First-principles data

| Formula | Symmetry | Theory | Remark | Energy of formation [eV/atom] |
|---|---|---|---|---|
| CaPdGa2Si | Imm2 | PBEsol | - | -0.61 |
| Pb7Si (lead silicide) | R3m | r²SCAN+SOC | - | 0.21 |
| Zr3NbC2N2 | Cmmm | r²SCAN+SOC | - | -1.42 |
| BaPbS2 (barium lead sulfide) | Pm | r²SCAN+SOC | doubtful: it includes the strain energy of another functional's geometry | -1.52 |
| TiFe2Co2Au intermetallic | Imm2 | r²SCAN | doubtful | -0.19 |
| Cs3KGaI5 (cesium potassium gallium iodide) | P1 | r²SCAN | - | -1.56 |
| Nb4InZnC2 (niobium indium zinc carbide) | P-6m2 | r²SCAN | - | -0.51 |
| Sn2Al2Si2O11 | P-1 | HSE06+D3(BJ) | - | -2.38 |
| TiPdAg2 intermetallic | Pmmn | r²SCAN | - | -0.18 |
| KTaAs2 (potassium tantalum arsenide) | I-42d | r²SCAN | - | -0.33 |
| Mg6InAl intermetallic | P4/mmm | PBEsol | - | -0.05 |
| HfTi3C2N2 | Pmmm | optB86b-vdW | doubtful: it includes the strain energy of another functional's geometry | -1.47 |
| Hg3SSe2 | Cc | PBEsol | - | -0.20 |
| ZrCuSiP | P4/nmm | PET-OMAD-S (machine-learned potential) | - | -0.82 |
| Rb2LiIrBr6 (rubidium lithium iridium bromide) | P-3m1 | rev-vdW-DF2 | - | -1.40 |
| CsNaTa2O6 | Fm-3m | PBEsol | - | -2.59 |
| Ag2GeSe2Te | Imm2 | optB88-vdW | doubtful: it includes the strain energy of another functional's geometry | -0.10 |
| Mo2SiGe | Cmmm | PET-OMat-S (machine-learned potential) | - | 0.08 |
| Zr6PdSi2 (zirconium palladium silicide) | P-62m | mBEEF | - | -0.62 |
| Sr4Se3S | Pm-3m | r²SCAN | - | -2.39 |
| Ti4N3O | Cmmm | MACE-MPA-0 (machine-learned potential) | - | -1.99 |
| MgLaPt2Al2 intermetallic | P-3m1 | r²SCAN | - | -1.04 |
| Zn4CdSe4Te | Cm | PBEsol | - | -0.58 |
| CaLiIn5 intermetallic | P4/mmm | vdW-DF | doubtful: it includes the strain energy of another functional's geometry | -0.21 |